Computed values

Q: What does r²SCAN give for KCuPu2S4 [Cmcm]?
A: The electron band mass is 3.00 m_0.

Q: What does r²SCAN give for Ti3Nb2Mo2 [C2/m]?
A: The ΔEf is -0.04 eV per atom.

Q: What does r²SCAN give for CaHfNi2 [P4/mmm]?
A: The mean Bader basin volume V_Bader of Ca is 14.3 Å^3, the mean Bader basin volume V_Bader of Hf is 14.2 Å^3 and the mean Bader basin volume V_Bader of Ni is 21.5 Å^3.

Task: estimate the r²SCAN result for BaRhPdAl5 [Imm2].
Answer: unscreened intraband plasma energy 4.69 eV, smallest principal Drude plasma energy ħω_p 3.46 eV, lowest plasmon energy ħω_pl 12.77 eV, −ε′/ε″ (633 nm) 0.47, solar absorptance of an opaque sample 38 % and visible light transmission (VLT) through a 10 nm film 35 %